At the r2SCAN level, a selenium-on-indium substitution (Se$_\text{In}$) in ZB indium monophosphide (1 in every 16 substituted) shows an energy of substitution of 3.76 eV.